DFT results

Q: What does r²SCAN give for W$_{2}$BeB$_{2}$ (space group No. 71)?
A: The formation energy is -0.33 eV per atom.

Q: What does r2SCAN+U give for ZnFeVO$_{4}$ (space group No. 74)?
A: The formation energy is -2.02 eV per atom.

Q: What does r2SCAN+rVV10 give for CsPbBr$_{3}$ (space group No. 194)?
A: The formation energy is -1.45 eV per atom.

In experiments on GaPO4 (trigonal, P3121), the formation enthalpy is -1413 kJ/mol.
Task: estimate the HSE06 result for GaPO$_{4}$ (space group No. 20).
Answer: formation energy -2.25 eV per atom